When selenium substituting for phosphorus (site 1 of 3) in Ga6NP3As2 (P1, No. 1) (substitution level 1/6) is calculated with vdW-DF-C09, the calculated HOMO-LUMO gap is 0.000 eV.
When NiNb2S6 (C2/m, No. 12) is calculated with LDA, the volume is 17.6 Å³/atom.
When Ta2Pt (I4/mmm) is calculated with TM, the calculated energy gap is 0.00 eV.
When the (100) surface of TiNb2 (I4/mmm) (11.4 Å film) is calculated with HSE06, the calculated energy gap is 0.00 eV.
When the (110) surface of TiVRhGa (F-43m) (4.3 Å film) is calculated with r2SCAN+D3(BJ)-ATM, the DOS near E_F (about ±0.2 eV) is 0.604 states/eV per atom, the spin polarization near the Fermi level is 49.03 % and the largest local spin magnetic moment μ_spin is 2.370 μB.
When a neutral Pd vacancy (site 1 of 2) in Ba2Pd6SnSb (C2/m) (30-atom cell) is calculated with r2SCAN, the DOS near E_F (about ±0.4 eV) is 0.414 states/eV per atom.
When CaMg2ZnN (P4/mmm, No. 123) is calculated with RPA@r2SCAN, the E_f is -0.37 eV per atom.
When aluminum substituting for gallium in Ca3Pt4Ga4 (I-42m, No. 121) (substitution level 1/12) is calculated with r2SCAN+SOC, the DOS near E_F (about ±0.4 eV) is 0.318 states/eV per atom.
When a film, in (001) orientation, of MoNiB2 (film thickness ~13 Å, plane indexed on the ordered lattice) is calculated with vdW-DF, the work function is 4.18 eV.
When PrSn2 (Cmmm) is calculated with PBEsol, the net magnetic moment μ is 0.74 μB/atom.
We ran HSE06 on NaLiCa2In2F12 (P3, No. 143) and found that its volume is 11.4 Å³/atom.
We ran HSE06 on germanium substituting for silicon in CaMnFeSi2 (I-4m2, No. 119) (x_Ge = 25%) and found that its DOS near E_F (about ±0.4 eV) is 0.350 states/eV per atom, its spin polarization near the Fermi level is -14.40 %, its net μ_spin per cell is 13.89 μB and its largest local spin magnetic moment μ_spin is 4.028 μB.
When Sn substituting for Ge (next to 1 Ge, 3 Pd and 5 Zr) in Zr2PdGe2 (C2/m) (1 in 12) is calculated with vdW-DF3-opt1, the DOS near E_F (about ±0.4 eV) is 0.520 states/eV per atom.
We ran PBEsol on AlGa3Bi4S8 (P-1) and found that its average distance between Ga and its 6 nearest neighbours is 2.439 Å.
When a neutral nickel vacancy defect in SrMoNiP2 (I-4m2, No. 119) (calculated in a cell of 25 atoms) is calculated with r2SCAN, the mean outward relaxation of the nearest neighbours around the defect is 0.118 Å and the maximum host-atom displacement is 0.121 Å.
We ran rVV10 on a free-standing 2D crystal of In8TeS2Se5 (Pm, No. 6) (1L) (remark: doubtful) and found that its CBM depth below vacuum is 4.68 eV.